Simulation summary

Q: What does HSE06 on r2SCAN+rVV10 geometries give for an α-In2Se3-type monolayer of AlInS2Se with S-Al-Se-In-S stacking from the bottom (relative to polar (tetrahedral site at bottom), AbCaB stacking with both metal sites octahedral and the middle anion centred, polar lattice) (remark: not checked against measurements)?
A: The energy relative to the polar phase is 166.42 meV per 5-atom cell.